DFT results

| crystal | symmetry | system | functional | remark | result |
|---|---|---|---|---|---|
| α-cristobalite SiO2(101) with 4.9 single silanols per nm² | - | band of the Si-O stretch of O bonded to In and Si (one mode per cell) at the reacting site after the step In-O-H* + HfCl4 → In-O-HfCl3* + HCl (earlier: InMe3 binds at O-H and loses Me as CH4, then H2O replaces the grafted group's Me with OH, releasing CH4 (twice)), 1.6 nm² cell | r²SCAN+rVV10 | such values missed their lab check in r2SCAN+rVV10; the product may have lower forms | wave number (harmonic) 1062 1/cm; ω_harm (D in place of H) 1062 1/cm |
| θ_O = 0.5 ML on W(110), threefold hollow sites, (2×1) | - | band of the rock of CH3 bonded to Si (the highest in wavenumber of 3 such; 3 modes per cell) at the reacting site after the step SiMe3(NMe2) → SiMe3* + NMe2*, 1.1 nm² cell | r²SCAN+rVV10 | such values missed their lab check in r2SCAN+rVV10; the product may have lower forms | harmonic freq. (intensity-weighted avg.) 844 1/cm; ω_harm (D in place of H) 703 1/cm |
| bare Mo(110) | - | band of the Si-C stretch of CH3 bonded to Si (one mode per cell) at the reacting site after the step SiMe3(NMe2) → SiMe3* + NMe2*, 1.1 nm² cell | r²SCAN+rVV10 | such values missed their lab check in r2SCAN+rVV10; the product may have lower forms | wave number (harmonic) 658 1/cm |
| β-Si3N4(0001) with 6.0 NH2 and 6.0 NH per nm² | - | band of the antisymmetric N-H stretch of hydrogen-bonded NH2 bonded to Ru and Si (one mode per cell) at the reacting site after the step Ru(dmbd)(CO)3 → Ru(dmbd)(CO)2* + CO (dmbd = 2,3-dimethylbutadiene), 1.5 nm² cell | rev-vdW-DF2 | such values missed their lab check in r2SCAN+rVV10; the product may have lower forms | wave number (harmonic) 3370 1/cm |
| clean Ru(0001) | - | band of the skeletal bend at W bonded to five F and three Ru (mixed with the Ru-F stretch of F bonded to Ru and W; the higher in wavenumber of 2 such; one mode per cell) at the reacting site before the step WF5* → WF4* + F* (earlier: WF6 dissociates at its bond to F), 1.0 nm² cell | r²SCAN+rVV10 | such values missed their lab check in r2SCAN+rVV10 | wave number (harmonic) 359 1/cm |
| 2H-molybdenum disulphide | - | F(S)-C(S) complex, 2H polytype, at the measured lattice, charge -1, Cs symmetry, local vibrational mode: the highest of 4 | DFT (PBEsol) | - | wave number within the harmonic approximation 721 1/cm |
| clean Al(111) | - | band of the C-C stretch of CH3 bonded to C (mixed with the C-C stretch of C bonded to three C and Ru; the lower in wavenumber of 2 such; one mode per cell) at the reacting site after the step Ru(dmbd)(CO)3 → Ru(dmbd)(CO)2* + CO* (dmbd = 2,3-dimethylbutadiene), 1.1 nm² cell | rev-vdW-DF2 | such values missed their lab check in r2SCAN+rVV10; the product may have lower forms | wave number (harmonic) 718 1/cm |
| aminated m-HfO2(001) carrying 3.8 μ2-NH2 and 3.8 μ2-OH per nm² | - | band of the antisymmetric Hf-O stretch of OH bonded to two Hf (mixed with the antisymmetric Hf-N stretch of NH bonded to three Hf; one mode per cell) at the reacting site after the step N-H* + HfCl4 → N-HfCl3* + HCl, 1.1 nm² cell | r²SCAN+rVV10 | such values missed their lab check in r2SCAN+rVV10; the product may have lower forms; less sure, as it couples to atoms that were held | wave number (harmonic) 607 1/cm |
| cubic zinc sulphide | - | P(S), charge +3, C1 symmetry, local vibrational mode: the 2nd highest of 4 found about its light atoms, mainly a stretch of S-P | DFT (r2SCAN) | the defect has a further local mode, which wasn't calculated; the cell may be too small | wave number within the harmonic approximation 419 1/cm; harmonic frequency calculated in the 64-atom host supercell with one k-point 412 1/cm; harmonic frequency with ³⁴S substituted for ³²S at a site 2.19 Å from the defect's P 414 1/cm |
| NH2/H-terminated AlN(10-10) (one NH2 on each surface Al, one H on each surface N) | - | band of the symmetric Si-C stretch of CH3 bonded to Si (mixed with the Al-N stretch of NH bonded to Al and Si; Si-N stretch of NH bonded to Al and Si; the lower in wavenumber of 2 such; one mode per cell) at the reacting site after the step N-H* + SiMe3(NMe2) → N-SiMe3* + HNMe2, 0.9 nm² cell | DFT (PBEsol) | the product may have lower forms; less sure, as it couples to atoms that were held | wave number (harmonic) 535 1/cm |
| tungstenite (tungsten disulfide) | #194 | H(i)-Cl(S) complex, 2H polytype, at the measured lattice, charge 0, Cs symmetry, local vibrational mode: the 3rd highest of 6, a bend or wag of H across its bonds to W and Cl | DFT (PBEsol) | - | wave number within the harmonic approximation 597 1/cm |
| O/Ir(111) at θ = 1/4 ML, fcc hollow sites, (2×2) | - | band of the C-H stretch of CH bonded to two C, Ir and Pt (mixed with the symmetric C-H stretch of CH3 bonded to Pt; one mode per cell) at the reacting site after the step Pt(MeCp)Me3 → C9H15Pt* + H* (Pt(MeCp)Me3 dissociates at a C-H bond of the ring's methyl), 1.0 nm² cell | rev-vdW-DF2 | such values missed their lab check in r2SCAN+rVV10; the product may have lower forms | wave number (harmonic) 2929 1/cm |
| silicon (001) (clean, 2x1 reconstruction) | - | band of the wag of AsH2 bonded to Si (mixed with the antisymmetric Si-C stretch of CH bonded to three Si; skeletal bend at CH bonded to three Si; one mode per cell) at the reacting site after the step AsH3(g) → AsH2* + H* (at the two atoms of one dimer (bare Si and bare C)), 2.4 nm² cell | DFT (PBEsol) | the product may have lower forms; less sure, as it couples to atoms that were held | wave number (harmonic) 557 1/cm |
| 4H-silicon carbide | - | C(i)-As(Si) complex, 4H polytype, charge 0, Cs symmetry, local vibrational mode: the highest of 2, mainly a stretch of C-C | HSE06 at r²SCAN's lattice | - | wave number within the harmonic approximation 1464 1/cm |
| alpha-tin monoxide | #129 | H(i), charge +1, C1 but nearly Cs symmetry, local vibrational mode: the 2nd highest of 3, a bend or wag of H across its bond to O | HSE06 at r²SCAN's lattice | the structure may be metastable in r2SCAN | wave number within the harmonic approximation 1037 1/cm |
| cubic yttria | - | H(i)-Hf(Y) complex, charge 0, C1 symmetry, local vibrational mode: the 2nd highest of 3 | DFT (r2SCAN) | - | wave number within the harmonic approximation 1109 1/cm; harmonic LVM frequency ω after D-for-H substitution at the defect 798 1/cm |
| OH-terminated amorphous InGaZnO4 (6.9 OH nm⁻²) | - | band of the rock of CH3 bonded to Si (the 2nd highest in wavenumber of 3 such; one mode per cell) at the reacting site before the step O-H* + O-SiMe2(NMe2)* → (O)2SiMe2* + HNMe2 (earlier: SiMe2(NMe2)2 binds at O-H and loses NMe2 as HNMe2), 1.2 nm² cell | r²SCAN+rVV10 | such values missed their lab check in r2SCAN+rVV10; one small patch, and a learned potential made the glass | wave number (harmonic) 745 1/cm; ω_harm (D in place of H) 577 1/cm |
| pristine m-WO3(001) surface | - | band of the symmetric Mo-O stretch of O bonded to Mo and W (one mode per cell) at the reacting site after the step MoO2Cl2 → MoO2Cl* + Cl*, 1.1 nm² cell | DFT (PBEsol) | such values missed their lab check in r2SCAN+rVV10; the product may have lower forms | wave number (harmonic) 923 1/cm |
| (1-102)-oriented α-Al2O3 with a hydroxylated surface (4.1 terminal and 4.1 bridging OH sites/nm²) | - | gain peak (mostly the antisymmetric C-H stretch of CH3 bonded to Si; the higher in wavenumber of 2 such) in the infrared difference spectrum (after less before, reacting groups only, field normal to the surface, 20 cm-1 line width) of the step O-H* + SiMe3(NMe2) → O-SiMe3* + HNMe2, 1.2 nm² cell | r²SCAN+rVV10 | such values missed their lab check in r2SCAN+rVV10; the product may have lower forms | wave number (harmonic) 3089 1/cm |
| bare GaN(10-10) | - | band of the symmetric N-C stretch of CH3 bonded to N (4 modes per cell) at the reacting site after the step Hf(NMe2)4 → Hf(NMe2)3* + NMe2*, 1.0 nm² cell | DFT (PBEsol) | the product may have lower forms | harmonic freq. (intensity-weighted avg.) 929 1/cm |
| hexagonal La2O3 | P-3m1 | N on O's site, charge -1, at a 4-fold site of O, C3v symmetry, local vibrational mode: the only one, 2-fold degenerate | DFT (r2SCAN) | its lab check passed, but had no case like this; may lie within the host's longitudinal optical band | wave number within the harmonic approximation 559 1/cm |
| zinc-blende indium phosphide | - | Si(In)-Cd(In) complex, charge 0, Cs symmetry, local vibrational mode: the 7th highest of 8 found about its light atoms, in a phonon gap | DFT (r2SCAN) | its lab check passed, but had no case like this; further local modes may be missing | wave number within the harmonic approximation 206 1/cm; wavenumber ν̃ in the harmonic approximation (Si-30 replacing Si-28 on the defect's Si site) 204 1/cm |
| cubic BAs | F-43m | C on As's site next to interstitial H, charge -1, C3v symmetry, local vibrational mode: the 3rd highest of 7 found about its light atoms, 2-fold degenerate | HSE06 at r²SCAN's lattice | further local modes may be missing | harmonic frequency calculated in the 64-atom host supercell with one k-point 902 1/cm |